Simulation summary

We ran r2SCAN + transition-state theory with r2SCAN vibrations on HfSi in Pnma (stoichiometric crystal) (remark: this method missed its lab check on diffusion in compounds; a lower path may exist) and found that its E$_{a}$ of the net-transport (non-tracer) diffusivity of Si along b at 300 °C is 3.22 eV, its log10 of the mass-transport (non-tracer) diffusion coefficient of Si along the b axis in cm²/s at 100 °C is -45.2, its log10 of the mass-transport (non-tracer) diffusion coefficient of Si along the b axis in cm²/s at 300 °C is -30.0, its log10 of the mass-transport (non-tracer) diffusion coefficient of Si along the b axis in cm²/s at 400 °C is -25.8, its Arrhenius prefactor for net Si transport diffusivity (not tracer diffusivity) along b is 0.02 cm²/s and its activation volume for net-transport (non-tracer) diffusion of Si along the b axis is 0.90 atomic volumes. We ran RPBE + transition-state theory with r2SCAN vibrations on TiSi$_{2}$ in Fddd, no. 70 (stoichiometric crystal, with a the shortest axis and c the longest) (remark: the same calculation in r2SCAN missed its lab check on diffusion in compounds; leaves out a mechanism that could be faster; a lower path may exist) and found that its E$_{a}$ of Si net-transport diffusivity (not tracer) at 300 °C, ∥ c is 2.63 eV, its log10 of the mass-transport (non-tracer) diffusion coefficient of Si along the c axis in cm²/s at 100 °C is -36.3, its log10 of the mass-transport (non-tracer) diffusion coefficient of Si along the c axis in cm²/s at 300 °C is -23.9 and its log10 of the mass-transport (non-tracer) diffusion coefficient of Si along the c axis in cm²/s at 400 °C is -20.5. When RhSi in Pnma, no. 62 (0.2 at.% excess Si) is calculated with r2SCAN + transition-state theory with r2SCAN vibrations (remark: this method missed its lab check on diffusion in compounds; a lower path may exist), the E$_{a}$ of Si net-transport diffusivity (not tracer) at 300 °C, ∥ c is 1.92 eV, the log10 of the mass-transport (non-tracer) diffusion coefficient of Si along the c axis in cm²/s at 100 °C is -28.2, the log10 of the mass-transport (non-tracer) diffusion coefficient of Si along the c axis in cm²/s at 300 °C is -19.1, the log10 of the mass-transport (non-tracer) diffusion coefficient of Si along the c axis in cm²/s at 400 °C is -16.6, the pre-exponential factor of the net-transport (non-tracer) diffusion coefficient of Si along the c axis is 0.006 cm²/s and the activation volume ΔV* of the net-transport diffusion coefficient of Si along c (not the tracer coefficient) is 0.10 atomic volumes. When Rh2Si in Pnma (stoichiometric crystal) is calculated with r2SCAN + transition-state theory with r2SCAN vibrations (remark: this method missed its lab check on diffusion in compounds; a lower path may exist), the Arrhenius activation energy of the a-axis net-transport diffusion coefficient (not the tracer one) of Si at 300 °C is 4.08 eV, the lg D of Si parallel to a at 100 °C, mass-transport diffusivity rather than tracer diffusivity, D in cm² s⁻¹ is -54.9, the lg D of Si parallel to a at 300 °C, mass-transport diffusivity rather than tracer diffusivity, D in cm² s⁻¹ is -35.7, the lg D of Si parallel to a at 400 °C, mass-transport diffusivity rather than tracer diffusivity, D in cm² s⁻¹ is -30.4, the D$_{0}$ of Si along the a axis for net transport (not tracer diffusion) is 1 cm²/s and the a-axis diffusion activation volume of Si for net transport, not tracer diffusion is 1.28 atomic volumes. We ran PBEsol + transition-state theory with r2SCAN vibrations on TiSi in Pnma (0.2 at.% excess Si) (remark: the same calculation in r2SCAN missed its lab check on diffusion in compounds; leaves out a mechanism that could be faster; a lower path may exist) and found that its Arrhenius activation energy of the a-axis net-transport diffusion coefficient (not the tracer one) of Si at 300 °C is 3.16 eV, its lg D of Si parallel to a at 100 °C, mass-transport diffusivity rather than tracer diffusivity, D in cm² s⁻¹ is -44.8, its lg D of Si parallel to a at 300 °C, mass-transport diffusivity rather than tracer diffusivity, D in cm² s⁻¹ is -29.9 and its lg D of Si parallel to a at 400 °C, mass-transport diffusivity rather than tracer diffusivity, D in cm² s⁻¹ is -25.8.